Computed values

crystal, system, theory, remark, "infrared intensity (per cell, field normal to the surface) [km/mol]"
clean Ru(0001), "band of the torsion of CH3 bonded to three Ru (one mode per cell) at the reacting site after the step OMe* → O* + CH3* (earlier: OMe is adsorbed alone), lateral cell size 1.0 nm²", DFT (PBEsol), not checked against measurements; the product may have lower forms, 0.0